Computed values

| crystal | symmetry | case | theory | result |
|---|---|---|---|---|
| Heusler Ru2TiAl | Fm-3m | - | r²SCAN | mean ε2 of the transitions between bands from 800 to 2500 nm 12.5; mean absorption of a small sphere in water from 700 to 1350 nm 7.3 μm² per μm³; mean absorption of a small sphere in water from 400 to 700 nm 6.6 μm² per μm³ |
| LiAuZn2 | Fm-3m | - | r²SCAN | volume 14.5 Å³ per atom |
| Pt3Pb2Sb | Cmcm | - | r²SCAN+rVV10 | density 14.39 g/cm³; energy above competing phases -10 meV/atom; cohesive energy 4.87 eV/atom; states at Fermi level 0.36 per eV per atom |
| CsRu(CN)3 | I-43m | - | DD-r²SCANH with spin-orbit coupling | excess of the least direct gap over the band gap by DD-r2SCANH 0.00 eV |
| SrZnOSe | P6_3mc | - | rev-vdW-DF2 | volume 20.7 Å³ per atom |
| (311) cubic Laves phase CuBe2 surface | - | - | r²SCAN | surface energy 2.43 J/m² |
| LuSc3Mo4C8 | P-3m1 | - | linear response in PBEsol | electron-phonon coupling λ 1.33 |
| InWO4 | P-3m1 | - | r²SCAN | bulk modulus 38 GPa |
| LiSb2 | Fm-3m | - | a learned potential, on a structure that the potential relaxed and DFT didn't | volume by a learned potential, on a structure that it relaxed and DFT didn't 23.45 Å³ per atom; formation energy by a learned potential, on a structure that it relaxed and DFT didn't -0.181 eV per atom; energy above rivals by a learned potential, on a structure that it relaxed and DFT didn't 152 meV per atom |
| SrBi2S4 | Pnma | treated as non-magnetic | r²SCAN | volume 28.0 Å³ per atom |
| Sr3TeO6 | P21/c | - | HSE06 | formation energy -2.37 eV per atom |
| calcium metaniobate | C2/m | - | HSE06 | calculated least direct gap 5.27 eV; calculated band gap with spin-orbit coupling 5.27 eV |
| LiBaN2 | Amm2 | - | r²SCAN | volume 16.1 Å³ per atom |
| BeAl3 | Pm-3m | (310) surface | PBEsol | surface energy 1.14 J/m² |
| CdGaAsSe | P3m1 | - | r²SCAN | magnetic moment 0.00 μB per atom |
| Au3Al | Pm-3m | - | G0W0@r²SCAN | lifetime of electrons at 2 eV by G0W0 12.3 fs; inelastic mean free path of electrons at 2 eV by G0W0 16.0 nm; inelastic mean free path of electrons at 5 eV by G0W0 3.6 nm; lifetime of holes at 2 eV by G0W0 17.6 fs; inelastic mean free path of holes at 2 eV by G0W0 13.1 nm |
| Cs2PbF6 | P-3m1 | - | r²SCAN0 | formation energy -2.68 eV per atom |
| (10-11) Zn3InAlO6 surface | R3m | - | r²SCAN | surface energy 1.15 J/m² |
| BiRhSe | Pbca | temperature: 600, bands: hse06, carriers: electrons, doping: 19 | AMSET without the carriers' screening of phonons (r²SCAN's bands fitted to HSE06's, with spin-orbit coupling) | Seebeck coefficient with 10¹⁹ electrons per cm³ at 600 K by AMSET -372 μV/K; peak power factor with electrons at 600 K by AMSET 81.7 μW/(cm K²); peak power factor with electrons at 600 K by AMSET along the best axis 103.7 μW/(cm K²); ratio of the best axis's peak power factor with electrons at 600 K by AMSET to the worst axis's at that doping 2.1; peak figure of merit with electrons at 600 K for an assumed lattice 1.75 |
| Ag3Au3In | Imm2 | (110) surface | r²SCAN | work function 4.56 eV |
| CuIn4Se6 | P1 | temperature: 300 | r²SCAN | lattice thermal conductivity in its best direction at 300 K by the Boltzmann equation in r2SCAN 0.87 W/(m K); mean lattice thermal conductivity with one isotope of each element at 300 K by the Boltzmann equation in r2SCAN 0.78 W/(m K); share of the heat-carrying phonons' scattering that is by four-phonon collisions at 300 K by the Boltzmann equation in r2SCAN 15.6 %; free path beyond which half of the heat is carried at 300 K by the Boltzmann equation in r2SCAN 78.7 nm; lattice thermal conductivity along a at 300 K by the Boltzmann equation in r2SCAN 0.79 W/(m K); lattice thermal conductivity along b at 300 K by the Boltzmann equation in r2SCAN 0.86 W/(m K) |
| ZrAgIn | F-43m | - | r²SCAN | bulk modulus 100 GPa |
| (110) ordered ZnTe0.75S0.25 surface | Pmn2_1 | - | r²SCAN | surface energy 0.29 J/m² |
| FeAlN2 | Pna2_1 | - | r²SCAN | bulk modulus 194 GPa |